Calculated properties

r2SCAN+U+rVV10 run on Cl5 K2 Mn1 (I4mm, No. 107) finished: m*_DOS (electrons) = 4.0 m0, effective density of states at the conduction band edge at 300 K = 2e+20 cm^-3, energy separation to the next conduction band of the same spin = 4.12 eV, E_CBM(opposite spin) − E_CBM = 2.39 eV, effective mass (holes) = 2.4 m0, density-of-states mass m_d* for holes = 1.9 m0
r2SCAN run on F5 K1 Li1 Rh1 (C2/c, No. 15) finished: m*_DOS (electrons) = 9.5 m0, effective density of states at the conduction band edge at 300 K = 7.4e+20 cm^-3, gap to the next-higher conduction band = 0.81 eV, effective mass (holes) = 4.6 m0, density-of-states mass m_d* for holes = 14 m0, VB effective density of states at 300 K = 1.4e+21 cm^-3
r2SCAN+U+rVV10 run on C2 Fe2 O7 (C2/c, No. 15) finished: m*_DOS (electrons) = 21 m0, effective density of states at the conduction band edge at 300 K = 2.5e+21 cm^-3, energy separation to the next conduction band of the same spin = 0.00 eV, effective mass (holes) = 6.7 m0, density-of-states mass m_d* for holes = 13 m0, VB effective density of states at 300 K = 1.2e+21 cm^-3
r2SCAN run on F1 Gd1 Se1 (P4/nmm, No. 129) finished: m*_DOS (electrons) = 0.54 m0, effective density of states at the conduction band edge at 300 K = 1e+19 cm^-3, energy separation to the next conduction band of the same spin = 0.57 eV, effective mass (holes) = 0.63 m0, density-of-states mass m_d* for holes = 1.5 m0, VB effective density of states at 300 K = 4.6e+19 cm^-3
r2SCAN+U run on LiMo3O8 (C2/m) finished: m*_DOS (electrons) = 2.8 m0, effective density of states at the conduction band edge at 300 K = 1.2e+20 cm^-3, energy separation to the next conduction band of the same spin = 0.30 eV, effective mass (holes) = 7.4 m0, density-of-states mass m_d* for holes = 9.7 m0, VB effective density of states at 300 K = 7.6e+20 cm^-3
r2SCAN run on Ca1 O8 Si3 Zn1 (P-1, No. 2) finished: m*_DOS (electrons) = 0.50 m0, effective density of states at the conduction band edge at 300 K = 8.8e+18 cm^-3, gap to the next-higher conduction band = 2.28 eV, effective mass (holes) = 6.6 m0, density-of-states mass m_d* for holes = 9.0 m0, VB effective density of states at 300 K = 6.7e+20 cm^-3
r2SCAN+rVV10 run on Br6 Rb1 Sc1 Tl2 (R-3, No. 148) finished: m*_DOS (electrons) = 6.3 m0, effective density of states at the conduction band edge at 300 K = 4e+20 cm^-3, gap to the next-higher conduction band = 0.00 eV, effective mass (holes) = 2.4 m0, density-of-states mass m_d* for holes = 3.1 m0, VB effective density of states at 300 K = 1.4e+20 cm^-3
r2SCAN+rVV10 run on scandium sesquiselenide (R-3m, No. 166) finished: m*_DOS (electrons) = 2.0 m0, effective density of states at the conduction band edge at 300 K = 7.1e+19 cm^-3, gap to the next-higher conduction band = 0.80 eV, effective mass (holes) = 0.76 m0, density-of-states mass m_d* for holes = 2.4 m0, VB effective density of states at 300 K = 9.6e+19 cm^-3
r2SCAN+U+rVV10 run on Br3 K1 Ti1 (P1, No. 1) finished: m*_DOS (electrons) = 13 m0, effective density of states at the conduction band edge at 300 K = 1.1e+21 cm^-3, energy separation to the next conduction band of the same spin = 0.18 eV, E_CBM(opposite spin) − E_CBM = 0.00 eV, effective mass (holes) = 9.2 m0, density-of-states mass m_d* for holes = 13 m0
r2SCAN+U+rVV10 run on Cs1 I6 Pb1 V1 (P1, No. 1) finished: m*_DOS (electrons) = 6.9 m0, effective density of states at the conduction band edge at 300 K = 4.6e+20 cm^-3, energy separation to the next conduction band of the same spin = 0.91 eV, E_CBM(opposite spin) − E_CBM = 1.32 eV, effective mass (holes) = 2.7 m0, density-of-states mass m_d* for holes = 3.1 m0
r2SCAN+rVV10 run on C17H13N3OS (P2_1/m, No. 11) finished: m*_DOS (electrons) = 6.2 m0, effective density of states at the conduction band edge at 300 K = 3.9e+20 cm^-3, gap to the next-higher conduction band = 0.05 eV, effective mass (holes) = 1.5 m0, density-of-states mass m_d* for holes = 2.4 m0, VB effective density of states at 300 K = 9.1e+19 cm^-3
r2SCAN+U run on Fe1 O3 Sr2 (Immm, No. 71) finished: m*_DOS (electrons) = 1.4 m0, effective density of states at the conduction band edge at 300 K = 3.9e+19 cm^-3, energy separation to the next conduction band of the same spin = 1.06 eV, effective mass (holes) = 1.8 m0, density-of-states mass m_d* for holes = 5.1 m0, VB effective density of states at 300 K = 2.9e+20 cm^-3